SrCa2Sb2 in P-3m1; PBEsol; mean electron effective mass 0.54 m_e
Sn2Ge2SSe3 in R3m; PBEsol (remark: doubtful: it relaxed to a cell whose proportions differ from the given one's by over 8%); bulk modulus 48 GPa
WAlO4 in Cmmm, biaxially strained by -1% in the (001) plane; PET-OMAD-S (machine-learned potential); lowest optical phonon at the zone centre (negative if imaginary) 178.5 cm⁻¹
YAlN2 in P3m1, -3% uniaxial deformation along [1-100]; QSGW; theoretical band gap 3.37 eV
ScCuMnGe2 in I-4m2; HSE06 (remark: doubtful); bulk modulus 94 GPa
NbSnS2Se2 in P-3m1, biaxially strained by +2.4% in the (0001) plane; HSE06+D3(BJ); volume 21.5 Å³/atom
Sn2Ta3SbO12 in P1; PBEsol; mean electronic relative permittivity 5.923; long-wavelength refractive index (mean over directions) 2.434
ScTiZr6Cu4 in I4mm, biaxially strained by +2.4% in the (001) plane; vdW-DF-cx; theoretical band gap 0.00 eV
SrZn2 in P4/nmm; PBEsol; density of states within about 0.2 eV of the Fermi level 0.697 states/eV per atom; Drude plasma energy (mean over directions) 4.379 eV; Drude plasma energy (in the basal plane) 5.095 eV; Drude plasma energy (along c) 2.372 eV; resistivity times mean free path, ρλ (mean over directions) 14.35 10⁻¹⁶ Ω m²; resistivity times mean free path, ρλ (in the basal plane) 10.56 10⁻¹⁶ Ω m²
TaCu3Al2 in P4/mmm; SevenNet-0 (machine-learned potential) (remark: doubtful: it relaxed to a cell whose proportions differ from the given one's by over 8%; without LO-TO splitting); highest zone-center phonon frequency 230 cm-1
Si4C3Ge in Pmm2, biaxially strained by +1% in the (001) plane; r2SCAN+SOC (remark: doubtful); energy relative to the unstrained cell 2.443 meV/atom
Lu2RuAgC in P4/mmm; HSE06; density of states within about 0.2 eV of the Fermi level 0.338 states/eV per atom
Bi4S4I3Cl in Cm; rVV10 (remark: without LO-TO splitting); highest zone-center phonon frequency 238 cm-1
In4Al2As3Sb3 in P3m1; PET-OMat-S (machine-learned potential); elastic constant C44 19.62 GPa; Poisson's ratio (Hill average) 0.294; Vickers hardness (empirical estimate) 3.224 GPa; longitudinal speed of sound in a polycrystal 3.844 km/s; transverse speed of sound in a polycrystal 2.077 km/s; elastic Debye temperature 220.1 K
LiLa2CuO2Te2 in P-4m2; MACE-MPA-0 (machine-learned potential); elastic constant C44 28.26 GPa; Poisson's ratio (Hill average) 0.291; longitudinal speed of sound in a polycrystal 4.121 km/s; transverse speed of sound in a polycrystal 2.238 km/s; elastic Debye temperature 269.9 K
ordered ZnS0.6Te0.4 in C2; PET-OMAD-S (machine-learned potential); volume 22.4 Å³/atom